Q: What does r²SCAN give for ZrTiMoPt (space group F-43m, No. 216)?
A: The n(Pt 5d) per atom summed over filled states is 8.8 and the EF-referenced center of mass of the occupied Pt 5d partial DOS is -4.55 eV.

Task: estimate the r2SCAN+rVV10 result for Rb2Na2GeS4 (space group C2/c).
Answer: electron density-of-states effective mass 0.41 mₑ, effective conduction band density of states (300 K) 6.5e+18 cm⁻³, gap to the next-higher conduction band 0.73 eV, hole effective mass mp* 2.7 mₑ, m*_DOS,h 2.6 mₑ and Nv at room temperature 1e+20 cm⁻³